Ga2GeO4 (Ama2), (010)-oriented surface, top layer half a layer of O, then Ge by r²SCAN -> calculated gap at face 2.80 eV
PtI3 (C2/c), Se on I's site, site 8f at 0.14 0.1 0.12, in equilibrium with the phases into which the crystal would decompose by r2SCAN+rVV10 with HSE06 band edges -> formation energy with Fermi level at valence band top (charge +1) 1.43 eV, formation energy with Fermi level at valence band top (charge 0) 0.78 eV, formation energy with Fermi level at valence band top (charge -1) 1.50 eV
Ta2.25Mo0.75B2 (P4/mbm), random alloy by r²SCAN -> formation energy -0.7 eV per atom
CoPd2Pt2 (I4/mmm), (101)-oriented surface, top layer Co, then Pd by r²SCAN -> work function 4.6 eV
D019 Co3Pt (P63/mmc), (0001) surface, ending in Co3Pt over Co3Pt by r²SCAN -> work function 4.9 eV
Sr3BiN (Pm-3m), Sr vacancy, in the growth that favours it most by r2SCAN+rVV10 with HSE06 band edges (remark: further charges may be stable) -> formation energy with Fermi level in mid gap 1.64 eV
Sr2FeUO6 (P21/c), (10-1)-oriented surface, top layer O, then O by r2SCAN+U -> moment within spheres of topmost atoms (Fe) 3.20 μB
Na6MnTe4 (P63mc), (10-10) surface, ending in Na over 2 Na by r2SCAN+rVV10 -> outer atoms move out from slab middle (Na) -0.38 Å
Hf2N2S (P-3m1), N self-interstitial (N_i) by r2SCAN with HSE06 band edges -> transition level above valence band (+1/0) 0.17 eV, transition level below conduction band (+1/0) 1.59 eV, transition level above valence band (0/-1) 0.37 eV, transition level below conduction band (0/-1) 1.40 eV, transition level above valence band (-1/-3) 1.66 eV, transition level below conduction band (-1/-3) 0.11 eV
Zn3BeS4 (I-42m), S vacancy (V_S), in the growth that favours it most by r2SCAN with HSE06 band edges (remark: further charges may be stable) -> formation energy with Fermi level at valence band top (charge +2) -1.24 eV, formation energy with Fermi level at valence band top (charge +1) 0.70 eV, formation energy with Fermi level at valence band top (charge 0) 1.85 eV, formation energy with Fermi level at valence band top (charge -1) 5.31 eV, formation energy with Fermi level at valence band top (charge -2) 8.61 eV, formation energy with Fermi level at valence band top (charge -3) 13.27 eV
(GaxRh1−x)2Se3 (x = 0.875) (Cc), random alloy by r²SCAN -> formation energy -0.6 eV per atom
ZrSiO4 (I41/amd), Ta migration by the interstitial mechanism, zircon-type, charge +5 by r²SCAN -> migration barrier (along [0 0 1]) 1.77 eV, upper bound on the migration barrier (in all three dimensions) 2.62 eV